First-principles data

Calculations on AuScS2 in #166 with DFT-HSE06 yield a computed energy gap of 2.07 eV.
With DFT-HSE06, we obtain for HgGa4As4S in Cm a computed energy gap of 1.11 eV.